With r2SCAN, we obtain for ScRhTe (F-43m) an electron DOS mass of 2.12 mₑ, a m*e along the lightest axis of 0.53 mₑ, a largest principal value of the conduction-band effective mass tensor of 0.53 mₑ, an energy separation to the next conduction band at the CBM of 0.52 eV, a hole density-of-states effective mass of 0.97 mₑ and a hole effective mass in the lightest direction of 0.31 mₑ.

Calculations on LiMnIO6 (R3) with r2SCAN+U yield an electron DOS mass of 5.58 mₑ, a minimum energy separation to the next conduction band for states near the CBM of 0.53 eV, a m*e along the lightest axis of 2.12 mₑ, a largest principal value of the conduction-band effective mass tensor of 3.41 mₑ, an energy separation to the next conduction band at the CBM of 1.03 eV and a hole density-of-states effective mass of 10.12 mₑ.

With r2SCAN+rVV10, we obtain for In3Se3Br (P3m1) an electron DOS mass of 0.16 mₑ, a m*e along the lightest axis of 0.16 mₑ, a largest principal value of the conduction-band effective mass tensor of 0.18 mₑ, an energy separation to the next conduction band at the CBM of 1.11 eV, a hole density-of-states effective mass of 2.78 mₑ and a hole effective mass in the lightest direction of 0.39 mₑ.

Calculations on K2Pb2Ge2O7 (P-3) with r2SCAN yield an electron DOS mass of 0.965 mₑ, a m*e along the lightest axis of 0.482 mₑ, a largest principal value of the conduction-band effective mass tensor of 1.065 mₑ, a minimum vertical separation between the two lowest conduction bands near the CBM of 2.06 eV, a hole density-of-states effective mass of 4.335 mₑ and a hole effective mass in the lightest direction of 1.683 mₑ.